When cubic PdScSn [F-43m] is calculated with WC, the density of states within about 0.2 eV of the Fermi level is 0.948 states/eV per atom and the mean Fermi velocity is 3.347 10⁵ m/s.